Calculated properties

Within LAK on r2SCAN geometries, an In atom (bonded to 5 O; 3.41 Å from the defect) at interstitial H (charge -1; as H on metal; nearest metals Ga at 1.6 Å, In at 2.6 Å, Zn at 2.7 Å, In at 3.4 Å and Ga at 3.6 Å) in InGaZnO₄ (amorphous, low density, 4.75 g/cm³) (remark: such values missed their lab check, which had only other elements; a learned potential made the glass; usually not the lowest form at this charge) is found to have a ¹¹⁵In quadrupolar coupling constant C_Q of 276 MHz.